{"formula": "zinc blende InP", "case": "Ti in an interstitial position (Ti_i), most stable configuration on the diffusion path", "xc": "r2SCAN", "remark": "this method missed its lab check", "isotropic principal value of the elastic dipole (positive if it expands the crystal) (charge +4, Fermi level at the valence band top) [eV]": 12.9}
{"formula": "diamond (C)", "case": "Ge–O defect pair (Ge_C–O_C), charge +1, spin 1/2, about Cs symmetry, nucleus: O with 2 C at 1.47 Å and 1 Ge at 1.77 Å, part of the defect, 2.09 Å from the atom with the most spin", "xc": "HSE06", "principal ¹⁷O hyperfine value (smallest in size) [MHz]": -191, "principal ¹⁷O hyperfine value (middle in size) [MHz]": -191, "principal ¹⁷O hyperfine value (largest in size) [MHz]": -226, "core-polarization part of the isotropic ¹⁷O hyperfine coupling [MHz]": 5.86}
{"formula": "monoclinic HfO2", "sg": "#14", "case": "Ti–Li defect pair (Ti_Hf–Li_i), charge -1, spin 1, about C1 symmetry, nucleus: Li with 5 O at 1.88 to 2.14 Å, 1 Ti at 2.31 Å and 1 Hf at 2.67 Å, part of the defect, 2.31 Å from the atom with the most spin", "xc": "DD-PBE0 on HSE06 geometries", "isotropic ⁷Li hyperfine coupling a [MHz]": 9.28, "axial ⁷Li hyperfine coupling b (A∥ = a + 2b) [MHz]": 2.66, "quadrupole coupling eQVzz/h of ⁷Li [MHz]": -0.24, "net spin on the atom (in its Voronoi cell) [electrons]": 0.048}
{"formula": "shorted capacitor of wurtzite AlN (0001) on Pt(111) and under Ti-ended TiN(111)", "case": "8 cation planes thick, fcc Pt and rock-salt TiN strained to fit the film, abrupt single-domain model, polarized away from the top interface", "xc": "r2SCAN+rVV10", "remark": "not checked against measurements", "out-of-plane electric field in the film (negative if it opposes the polarization) [MV/cm]": 7.8}
{"formula": "barrier-top configuration for N diffusion into stepped Rh(211)", "case": "N overlayer of 9.9 nm⁻² (7/cell), least-bound adatom between its lowest-energy sites at depth ≤ 2.15 Å and at 2.15–4.3 Å, the rest remaining on the surface", "xc": "rev-vdW-DF2", "remark": "a whole plane shifted sideways, so it may depend on the slab's size", "vibrational frequency of N in the fixed host (lower of two modes across the path) [cm⁻¹]": 659, "vibrational frequency of N in the fixed host (higher of two modes across the path) [cm⁻¹]": 724}
{"formula": "Ge(100)-2×1 with the dangling bond of every dimer atom saturated by one Br", "case": "etch step (*Ge)2GeBr2 + H2O(g) → (*Ge)GeBr2(OH) + *GeH (H2O breaking the Ge-Ge back bond; once the site has reacted with 1 Br2), simulation box with 1.28 nm² in-plane area", "xc": "RPBE//r2SCAN+rVV10", "remark": "not checked against measurements; includes the strain of a crowded layer; one ligand starts as a bridge to another atom", "adsorption energy before reaction (negative if bound) [eV]": 0.39}
{"formula": "bare bixbyite In2O3(111)", "case": "recoil ejection of In from the surface, kick along the outward normal to the In atom, which has 5 In-O bonds to the surface and lies 0.87 Å below the highest atom, 1.78 nm² cell at 0 K, one trajectory after a recoil of 15.89 eV", "xc": "r2SCAN molecular dynamics", "rise of the In (at 10.04 fs) [Å]": 0.51, "rise of the In (at 21.08 fs) [Å]": 1.05, "rise of the In (at 33.02 fs) [Å]": 1.59, "rise of the In (at 44.04 fs) [Å]": 2.03, "rise of the In (at 58.98 fs) [Å]": 2.56, "rise of the In (at 72.82 fs) [Å]": 3.01}
{"formula": "InAlP2 (P-4m2) with Mg on 3.12% of the Al sites (3.4×10²⁰ cm⁻³)", "case": "ordered alloy, periodic array of neutral dopants, at the undoped r2SCAN lattice, no spin-orbit coupling", "xc": "r2SCAN", "remark": "the same calculation in HSE06 missed its lab check", "optical effective mass along c (undoped host with as many holes in rigid bands) [m_e]": 0.715, "optical effective mass perpendicular to c (undoped host with as many holes in rigid bands) [m_e]": 0.541}
{"formula": "a-HfO2-coated a-InGaZn4O7", "case": "Zn atom (bonded to 4 O at 1.94 to 2.19 Å; 2.5 Å from the defect's centre; 1.1 Å into the amorphous InGaZn4O7 from the interface) at an O vacancy with added H (charge +3; 1.0 Å into the amorphous HfO2 from the interface) in a stack", "xc": "r2SCAN ΔSCF on HSE06 geometries", "remark": "atoms' shifts narrowly missed their lab check; one small model of the interface; includes a wider rearrangement of the stack; atoms move off their sites; the passivant doesn't stay bonded at the defect", "core-level Zn 2p binding-energy shift (relative to the mean line inside the amorphous InGaZn4O7 without the defect) [eV]": 0.63}
{"formula": "Sb2Te3", "case": "primary knock-on tellurium atom, tetradymite structure, 3 bonded Sb neighbours, 140-atom simulation cell, 0 K, lattice from r2SCAN+rVV10, PKA velocity along [0.68 -1 0.32 0.05], misaligned 28° from the nearest bond direction, straight-line closest approach 1.2 Å to the Te atom 4.1 Å downstream, single MD trajectory after a 18.8 eV recoil", "xc": "r2SCAN molecular dynamics", "number of vacant Sb sites left": 0.00, "number of vacant Te sites left": 1, "number of atoms left out of place (interstitial, shifted or on another element's site)": 2, "number of atoms that took a like atom's site": 1, "final distance of the struck atom from its site [Å]": 4.0}
{"formula": "Si–O bond cleavage by H2O in the titanium silicate cluster SiF3-OTi(OH)3 in aqueous solution", "case": "in neat water with 3 additional explicit waters, associative route", "xc": "ωB97M-V/C-PCM//B3LYP-D4", "remark": "this method missed its lab check; includes the metal's uptake of water; the metal may hold too few waters; forms with a further bridge, which can be much lower, were left out", "Gibbs energy of the reactant complex relative to the separated reactants (25 °C) [kJ/mol]": -9.8, "Gibbs energy of the first transition state relative to the separated reactants (Si-O forms and H transfer, 25 °C) [kJ/mol]": 33.2, "Gibbs energy of the first intermediate relative to the separated reactants (adduct, 25 °C) [kJ/mol]": -9.3, "Gibbs energy of the second transition state relative to the separated reactants (H transfer, 25 °C) [kJ/mol]": 41.9, "Gibbs energy of the second intermediate relative to the separated reactants (adduct, 25 °C) [kJ/mol]": 21.7, "Gibbs energy of the product complex relative to the separated reactants (25 °C) [kJ/mol]": 0.4}
{"formula": "perovskite SrZrO3 with 1 Zr substituting for Sr and 1 Sr vacancy per 8 formula units", "case": "most favourable arrangement found, vanishing stress tensor, Pmm2, pseudocubic setting with a ≤ b ≤ c", "xc": "PBEsol on r2SCAN+rVV10 geometries", "remark": "this method missed its lab check", "optical permittivity along a": 4.75, "optical permittivity along b": 4.63, "optical permittivity along c": 4.66}
{"formula": "a shorted capacitor of monoclinic (P21/c) HfO2 (001) between O-ended IrO2(100) electrodes", "case": "8 cation planes thick, clamped to the polar phase's lattice, twofold axis a along the polar phase's long axis, rutile IrO2 strained to fit the film, abrupt single-domain model", "xc": "RPBE on r2SCAN+rVV10 geometries", "remark": "not checked against measurements; the electrode is strained by up to 5.1%; an electrode reconstructed", "out-of-plane electric field in the film (magnitude) [MV/cm]": 1.5}
{"formula": "interstitial H near the interface of HfO2/SiO2 on Si(001)", "case": "1.3 Å into the amorphous SiO2 from interface 1, the upper (001) face of Si against SiO2, bonded to 1 Si at charge +1, bonded to 1 Si at charge -1, Fermi level at the VBM of Si, against H2 molecules", "xc": "HISS", "remark": "one site in one model; not checked against measurements", "formation energy (charge -1) [eV]": 1.52}
{"formula": "amorphous Ga-Zn oxide (Ga:Zn = 2:1)", "case": "O atom (bonded to 3 Ga; 3.87 Å from the defect) at interstitial H (charge +1; as a hydroxyl; nearest metals Ga at 2.4 Å, Zn at 2.5 Å, Zn at 2.6 Å, Ga at 2.8 Å and Ga at 3.1 Å)", "xc": "r2SCAN", "remark": "such values missed their lab check; a learned potential made the glass", "quadrupole coupling C_Q of ¹⁷O [MHz]": 6.34, "field-gradient asymmetry η": 0.22}
{"formula": "layered hexagonal (held flat) Al0.67Sc0.33N with Zn on 2.08% of the cation sites and O on 2.08% of the anion sites", "case": "stress-free, one quasi-random Al31Sc16ZnN47O cell", "xc": "r2SCAN+rVV10", "remark": "not checked against measurements", "lattice constant a [Å]": 3.427, "lattice constant c [Å]": 4.296}